Computed values

Task: estimate the r²SCAN+rVV10 result for the (331) surface of LiCoGa2 in Fm-3m.
Answer: surface energy 1.3 J/m²

Task: estimate the r²SCAN result for AgAu2Sc2InO6 in C2/m.
Answer: formation energy per atom -2.0 eV per atom

Task: estimate the HSE result for PdAl3F12 in #2.
Answer: computed bandgap energy 2.9 eV

Q: What does r²SCAN give for the Sr2HfSiO6 (210) surface in #225?
A: The surface energy is 1.4 J/m².

Task: estimate the r²SCAN result for Ca2Cu6Pt7AuO24 in #2.
Answer: shear modulus μ 77 GPa and elastic modulus 205 GPa

Q: What does r²SCANh give for CuZn6Be6GeS14 in #146?
A: The formation energy per atom is -0.9 eV per atom.

Task: estimate the r²SCAN result for the Hf2W3Ru (20-25) surface in #166.
Answer: WF 3.9 eV

Q: What does r²SCAN give for BaRuO4 in #62?
A: The highest magnetic moment on any atom is 0.79 Bohr magnetons, the saturation magnetization is 0.00 T and the magnetic energy difference ΔE = E_other − E_FM (lowest-energy other order) is -12 meV per magnetic atom.